Simulation summary

PBEsol on r²SCAN+rVV10 geometries run on t-Hf0.5Zr0.5O2 (101) slab in vacuum (P42/nmc, 8 cation layers), hkl for a 3.6 × 3.6 × 5.2 Å cell, Hf/Zr planes alternating, 4 × (O → 2 F) per face per 45 Å² (remark: not checked against measurements; the film left that phase as it relaxed, and what it became depends on the search) finished: surface excess energy per unit area, averaged over the top and bottom surfaces and referenced to the crystal and free HF and H2O at 0 K = -1.064 J/m^2, formation energy relative to bulk monoclinic P21/c and gas-phase HF and H2O at 0 K = -80.5 meV per cation, surface reaction energy for HF on the bare film, per O swapped for 2 F with H2O eliminated (negative if downhill) = -1.604 eV, absolute value of the vacuum-level discontinuity across the film = 0.32 eV
TASK run on stack of SiO2 on Si0.5Ge0.5(001) strained to Si, interface (1) (remark: one small model of the interface; the alloy is an ordered stand-in; the same calculation in HSE06 missed its lab check) finished: hole barrier from Si0.5Ge0.5 into amorphous SiO2 (VBM of Si0.5Ge0.5 minus VBM of amorphous SiO2) = 3.81 eV, electron barrier height from the Si0.5Ge0.5 CBM to the amorphous SiO2 CBM = 3.97 eV
HSE06 run on Y11Ni4In9 (Cmmm), r2SCAN structure, axes c < a < b finished: vF (Fermi-surface average) = 4.58 ×10⁵ m/s
PBEsol ΔSCF on r²SCAN+rVV10 geometries run on Si0.5Ge0.5(100)-(2×1), with one H on each dimer atom, C atom (in C5H13AlO; bonded to H, O and 2 C) of reacted AlMe2(OiPr) (inserted into a surface Ge-Si bond), coverage 0.82 per nm² (remark: not checked against measurements; one random arrangement of the alloy; other products may be lower; less sure, as electrons probably drifted into a level that the hole pulls down) finished: ΔBE(C 1s) vs. C bonded to H, O and 2 C in AlMe2(OiPr)(g) = -0.19 eV
harmonic transition-state theory on rev-vdW-DF2 run on CHCCHCC* → CCCHCC* + H* on Al/Rh-terminated RhAl(110) (remark: this method missed its lab check on barriers) finished: log10 kf(200 °C) in s⁻¹ = 3.5, log10 kf(300 °C) in s⁻¹ = 5.2, log10 kf(400 °C) in s⁻¹ = 6.5, log10 of the site-normalized backward rate constant in s⁻¹ at unit coverages, 300 °C = 6.4
ωB97M-V//ωB97X-D3(BJ) run on gaseous TaO(NH2)2⁺, cation of: diamidooxotantalum finished: lowest-energy spin multiplicity = 1
LDA run on polar o-ZrO2 with 3.12% of the cations replaced by Mg and 1.56% of the O sites left vacant as compensation, (111) thin film, in-plane biaxial strain +3%, one Zr31MgO63 quasirandom supercell, homogeneous ferroelectric switching along the polar/spacer layer-exchange path (remark: not checked against measurements; the polar phase is strongly distorted) finished: switching barrier Eb = 21.8 meV per formula unit, energy difference between the reversed and initial states at fixed dopant positions = 15.3 meV per formula unit, ferroelectric polarization Ps along c, half of the total reversal 2P_s = 38.6 μC cm⁻²
rev-vdW-DF2//r²SCAN+rVV10 run on a-SiO2 (4.1 Si-CH3/nm²), inhibitor layer of aniline (bound by aniline → C6H6N* + H*, opening a bond of the surface), 1.45 nm² supercell (remark: r2SCAN+rVV10 missed its lab check on layers' densities and losses; one patch of a glass that a learned potential made; sensitive to the site; the slab may have a lower form; this layer may not form) finished: ΔE_rxn per added molecule, 0 → 0.7 nm⁻² = -1.26 eV, ΔE_rxn per added molecule, 0.7 → 1.4 nm⁻² = -0.56 eV, ΔE_rxn per added molecule, 1.4 → 2.1 nm⁻² = -0.48 eV, ΔE_rxn per added molecule, 2.1 → 2.8 nm⁻² = -0.09 eV, ΔE_rxn per added molecule, 2.8 → 3.4 nm⁻² = 0.57 eV